DFT results

We ran PBEsol on B diffusion along the Σ5 (001) twist grain boundary in fcc Rh (remark: the same calculation in r2SCAN missed its lab check; may depend on the cell's width) and found that its segregation energy from its most stable site in bulk Rh (negative if bound) is -1.10 eV.